{"formula": "In3Ga2P3As2", "sg": "Imm2", "case": "(100) facet, 4.1-Å-thick slab", "xc": "GGA-PBE", "ionization energy [eV]": 5.12}